First-principles data

- the aqueous equilibrium [Fe(C2H7O7P2)(H2O)4]²⁺ + H2O ⇌ [Fe(C2H7O7P2)(OH)(H2O)4]⁺ + H⁺, ligand, in any protonation state: 1-hydroxyethane-1,1-diphosphonate: PBE0-D3(BJ)/SMD//B3LYP-D4 with no outer waters and a literature proton hydration energy (remark: the same calculation in ωB97M-V/SMD missed its lab check; the method's mean absolute error on like measurements is 4.1 log units) dissociation constant (pKa, 25 °C) -2.8